First-principles data

According to r2SCAN+rVV10, the band of the bend of CH bonded to two C and Zr (mixed with the rock of CH3 bonded to N; the 3rd highest in wavenumber of 6 such; 2 modes per cell) at the reacting site after the step O-SiMe3* + ZrCp(NMe2)3 → O-Zr(C5H5)(NMe2)2* + SiMe3(NMe2) (earlier: SiMe3(NMe2) binds at O-H and loses NMe2 as HNMe2) on α-cristobalite SiO2(101) with a single-silanol density of 4.9 nm⁻² (cell area 1.6 nm²) (remark: such values missed their lab check in r2SCAN+rVV10; the product may have lower forms) has an intensity-weighted mean harmonic frequency of 1093 cm⁻¹.